Compound  Space group  Case  Method  Result
Lu₃PBi₂  P3̄m1, trigonal  biaxially strained by -1.5% in the (0001) plane  HSE06  density of states within about 0.2 eV of the Fermi energy 0.166 states/eV per atom
AgGaS2  P3m1  -  AFQMC  E_coh 3.483 eV per atom